First-principles data

wurtzite AlN (space group P63mc), Co on Al's site, charge -2, spin 1, about C1 symmetry, nucleus: N with 3 Al at 1.81 Å and 1 Co at 2.14 Å, 2.14 Å from the atom with the most spin
functional: DFT-HSE06
isotropic ¹⁴N hfcc: 2.35 MHz
¹⁴N dipolar HFCC A_dip (A∥ = A_iso + 2A_dip): 0.59 MHz
¹⁴N NQCC: 0.39 MHz
asymmetry parameter η: 0.17
Voronoi spin population of the atom: 0.002 electrons
spin-up minus spin-down s occupation in the atom's PAW sphere: 0.001 electrons